Simulation summary

Calculations on Cd1 Mg2 Se2 Te4 Zn3 (C2) with DFT-r2SCAN yield a formation energy per atom of -0.8 eV/atom.
Calculations on Sb1 Sc1 Se1 (P4/nmm) with r2SCAN+SOC yield a formation energy per atom of -1.2 eV/atom.
With MACE-MPA-0 (machine-learned potential), we obtain for LiYTe2 (P-3m1) a formation energy per atom of -1.3 eV/atom.
Calculations on HfTi2O (Cmmm) with SOGGA (remark: doubtful: it includes the strain energy of another functional's geometry) yield a formation energy per atom of -1.5 eV/atom.
With r2SCAN+SOC, we obtain for Ag1 Au1 Rh1 Y1 (Pmmm) a formation energy per atom of -0.6 eV/atom.
Calculations on C3 Ge1 Si2 Sn1 Ta1 (Cm) with PET-MAD-S 1.6 (machine-learned potential) yield a formation energy per atom of 0.3 eV/atom.
With DFT (LDA), we obtain for Cl6 K1 Pb2 Tl1 (R3) (remark: doubtful: it relaxed to a cell whose proportions differ from the given one's by over 8%) a formation energy per atom of -1.5 eV/atom.
Calculations on Cl1 Cs3 I2 (P-3m1) with PBEsol+D3 yield a formation energy per atom of -2.1 eV/atom.
Calculations on Ba1 Bi2 Mn2 (P-3m1) with DFT (LDA) (remark: not the ground state; doubtful: it includes the strain energy of another functional's geometry) yield a formation energy per atom of 0.3 eV/atom.
With PET-OMat-S (machine-learned potential), we obtain for Ni2 Ru3 (Cmmm) a formation energy per atom of 0.2 eV/atom.
With rev-vdW-DF2, we obtain for Sn3S2SeTe3 (R3) (remark: doubtful: it relaxed to a cell whose proportions differ from the given one's by over 8%) a formation energy per atom of -0.2 eV/atom.
With MACE-MPA-0 (machine-learned potential), we obtain for Cu1 I5 Na1 Rb3 (Imm2) a formation energy per atom of -1.2 eV/atom.
With DFT-r2SCAN, we obtain for Ca1 Cd1 O6 Sr1 Te1 (Cm) a formation energy per atom of -2.2 eV/atom.
When Al1 La1 Ni4 (P6/mmm) is measured, the formation enthalpy is -58.6 kcal/mol (aluminum solution calorimetry). With DFT-PBEsol, we obtain for Al1 La1 Ni4 (Cmmm) a formation energy per atom of -0.5 eV/atom.
With DFT-r2SCAN, we obtain for Br5 Cl1 Ge2 Sr1 (Cm) (remark: doubtful: it includes the strain energy of another functional's geometry) a formation energy per atom of -1.3 eV/atom.
Calculations on ordered ScAgAl0.75Ga0.25 (Imm2) with r2SCAN+rVV10 yield a formation energy per atom of -0.4 eV/atom.
With rVV10, we obtain for Ga2 H6 Sr1 (R3m) a formation energy per atom of 0.0 eV/atom.
With WC, we obtain for Mg1 Na1 Sb1 (F-43m) a formation energy per atom of -0.4 eV/atom.
Calculations on In1 Mg1 Pt1 (I4mm) with DFT-HSE06 (remark: doubtful: it includes the strain energy of another functional's geometry) yield a formation energy per atom of -0.6 eV/atom.
Calculations on Pd1 Pt1 S2 (Pmmm) with DFT (LDA) (remark: doubtful: it includes the strain energy of another functional's geometry) yield a formation energy per atom of -0.5 eV/atom.
With PET-OMAD-S (machine-learned potential), we obtain for Sb1 Ta1 Ti2 (P4/mmm) a formation energy per atom of -0.3 eV/atom.
With SevenNet-0 (machine-learned potential), we obtain for Al1 Ge1 P1 (R3m) a formation energy per atom of -0.4 eV/atom.
With DFT-HSE06, we obtain for Al5 Ti1 (Cm) (remark: doubtful: it includes the strain energy of another functional's geometry) a formation energy per atom of -0.2 eV/atom.
Calculations on Li9 N1 Se3 (Pm-3m) with DFT-r2SCAN yield a formation energy per atom of -1.2 eV/atom.
Calculations on N1 Pd1 Zr2 (P63/mmc) with mBEEF yield a formation energy per atom of -1.2 eV/atom.
Calculations on AgInC4N4 (P-43m) with vdW-DF3-opt2 yield a formation energy per atom of 0.5 eV/atom.
With MACE-MPA-0 (machine-learned potential), we obtain for Cr2 Hf1 N1 (P4/nmm) a formation energy per atom of -0.8 eV/atom.
Calculations on Ni4 Pd1 Pt3 (I4/mmm) with DFT (LDA) (remark: doubtful: it includes the strain energy of another functional's geometry) yield a formation energy per atom of 0.0 eV/atom.
With DFT-HSE06, we obtain for LiAgTa2O6 (R3) a formation energy per atom of -2.5 eV/atom.
With DFT-r2SCAN, we obtain for Au1 Cu1 Ga4 (P4/mmm) a formation energy per atom of -0.2 eV/atom.
With DFT-PBEsol, we obtain for B5 N3 Sb2 (Imm2) a formation energy per atom of -0.1 eV/atom.
Calculations on La1 Sr4 (R-3m) with AM05 yield a formation energy per atom of 0.1 eV/atom.